Simulation summary

Crystal	System	Method	Remark	Fermi contact hyperfine constant of ⁷⁵As [MHz]	⁷⁵As anisotropic HFCC (A∥ − A_iso)/2 [MHz]
cubic GaAs	nearest-neighbor O_As–As_Ga pair, charge 0, spin 1/2, about C3v symmetry, nucleus: As with 3 As at 2.49 Å, part of the defect and with the most spin	DFT-HSE06	this charge is never the stable one; the cell is far too small for this state; the isotropic part lacks core polarization; in a test radical the isotropic part was over 25% off the all-electron value	691	17.7